{"formula": "MnNi2Rh", "sg": "P4/mmm", "xc": "DFT (r2SCAN)", "ρλ figure of merit along the worst transport axis [×10⁻¹⁶ Ω m²]": 7.34, "transport spin polarization [%]": 26}
{"formula": "triclinic AcNaP2S6", "sg": "No. 2", "xc": "DFT (r2SCAN)", "cell volume per atom [Å³/atom]": 25.3}
{"formula": "Sr2Ag2Sn3", "sg": "Cmcm", "xc": "DFT (r2SCAN)", "perceptual lightness L*": 76, "CIE a*": -3, "b* (CIELAB color)": -1, "C*_ab": 3}
{"formula": "rhombohedral SnPd2Sc2", "sg": "No. 166", "xc": "DFT (r2SCAN)", "mean Sc Bader volume [Å^3]": 11.6, "mean Pd Bader volume [Å^3]": 22.2, "mean Sn Bader volume [Å^3]": 24.0}
{"formula": "monoclinic C7H5ClN2O", "sg": "No. 14", "xc": "r2SCAN+rVV10 shifted to the HSE06 gap", "E_onset (direct absorption, α = 1/μm) [eV]": 4.48, "computed optical absorption onset relative to E_g [eV]": 0.31, "E_onset (direct absorption, α = 10/μm) [eV]": 4.51, "linear absorption coefficient (direct transitions, 589 nm) [per μm]": 0.00, "η_max of an ideal 0.5 μm thick solar cell (direct transitions only) [%]": 0.0}
{"formula": "Rb4Sm3BiS8", "sg": "R-3m", "xc": "r2SCAN+rVV10", "m_e* [mₑ]": 0.67}
{"formula": "K2CuNiO4", "sg": "Fdd2", "xc": "r2SCAN+U", "average Bader charge of K [e]": 0.87, "average Bader charge of Cu [e]": 1.17, "average Bader charge of Ni [e]": 1.30, "average Bader charge of O [e]": -1.05}
{"formula": "BaGeV2O8", "sg": "C2/m", "xc": "DFT (r2SCAN)", "m_e* [mₑ]": 3.60}
{"formula": "tetragonal AgIrBa2C", "sg": "No. 123", "xc": "DFT (r2SCAN)", "real part of the dielectric function at 633 nm": -3.1, "ε_2 at 633 nm": 14}
{"formula": "rhombohedral YKPo2", "sg": "No. 166", "xc": "r2SCAN+rVV10", "closest Y–Po contact distance [angstrom]": 3.18, "closest K–Po contact distance [angstrom]": 3.54}
{"formula": "rhombohedral PtFeBa2O6", "sg": "No. 166", "xc": "r2SCAN+U", "PDOS(E_F) of barium 5d orbitals per eV per atom of Ba": 0.048, "PDOS(E_F) of iron 3d orbitals per eV per atom of Fe": 0.067, "PDOS(E_F) of platinum 5d orbitals per eV per atom of Pt": 1.08, "PDOS(E_F) of oxygen 2p orbitals per eV per atom of O": 0.32}
{"formula": "trigonal Sn2Li4Na3", "sg": "No. 164", "xc": "DFT (r2SCAN)", "unscreened plasma energy of the conduction electrons [eV]": 2.93, "minimum principal-axis bare plasma energy ħω_p,min [eV]": 1.24, "lowest plasmon frequency [eV]": 1.07, "photon-energy span of the clear window above the plasmon [eV]": 0.00, "plasmonic quality factor −ε_1/ε_2 at 633 nm": 0.22, "solar absorptance of an opaque sample [%]": 54}
{"formula": "orthorhombic Zn6Cu5Pt", "sg": "No. 71", "xc": "DFT (r2SCAN)", "real part of the dielectric function at 633 nm": -16, "ε_2 at 633 nm": 3.8}
{"formula": "cubic PdFe4Nb", "sg": "No. 216", "xc": "DFT (r2SCAN)", "nearest-neighbour Fe–Fe distance [angstrom]": 2.39, "closest Fe–Pd contact distance [angstrom]": 2.83, "closest Nb–Fe contact distance [angstrom]": 2.83}
{"formula": "Hf6NiIr5", "sg": "Immm", "xc": "DFT (r2SCAN)", "hyperbolic spectral bandwidth Δ(ħω) [eV]": 0.00, "interband ε_2 averaged over 800–2500 nm": 44}
{"formula": "rhombohedral Cr3Al2CuS8", "sg": "No. 160", "xc": "r2SCAN shifted to the HSE06 gap", "ordinary refractive index at 589 nm": 3.11, "n (E ∥ c, λ = 589 nm)": 3.18}
{"formula": "monoclinic InAg2CaF8", "sg": "No. 10", "xc": "hybrid DFT (HSE06)", "largest absolute integrated magnetization in any Ag atomic sphere [μ_B]": 0.34}
{"formula": "orthorhombic NpMgRbTe3", "sg": "No. 63", "xc": "r2SCAN+rVV10", "valence-band effective DOS at 300 K [per cm³]": 3.4e+19, "ΔE to next VB (same spin) [eV]": 0.00, "absolute energy difference between the majority- and minority-spin VBMs [eV]": 1.05}
{"formula": "tetragonal Ag7CsS4", "sg": "No. 85", "xc": "DFT (r2SCAN)", "m_e* [mₑ]": 0.42}
{"formula": "NaIn2PuBr6", "sg": "R3", "xc": "r2SCAN+rVV10", "magnetization [T]": 0.17}
{"formula": "Ca2Rh12Si7", "sg": "P-3", "xc": "DFT (r2SCAN)", "plasma energy ħω_p [eV]": 2.82, "√⟨v_F²⟩ [×10⁵ m/s]": 3.28, "product of resistivity and mean free path [×10⁻¹⁶ Ω m²]": 21.3, "smallest principal plasma frequency [eV]": 2.58, "highest plasma frequency ω_p in any direction [eV]": 3.25, "resistivity–mean free path product along the best axis [×10⁻¹⁶ Ω m²]": 15.6}
{"formula": "monoclinic C17H17NO", "sg": "No. 4", "xc": "r2SCAN+rVV10", "n(N 2p) per atom summed over filled states": 3.6, "centre of gravity of the occupied N 2p states with respect to the top of the valence band [eV]": -5.06}
{"formula": "Fe2Rh3Ir5", "sg": "C2/m", "case": "193Ir Mössbauer spectrum", "xc": "DFT (r2SCAN)", "mean isomer shift δ with respect to metallic iridium [mm/s]": 0.50}
{"formula": "triclinic C12H7F4I2NO", "sg": "No. 2", "xc": "r2SCAN+rVV10 shifted to the HSE06 gap", "refractive index for 589 nm light polarised at an angle of 46° to the b-axis": 1.69, "589 nm refractive index along an indicatrix axis inclined at 18° to a": 1.87, "refractive index for 589 nm light polarised at an angle of 45° to the b-axis": 2.09}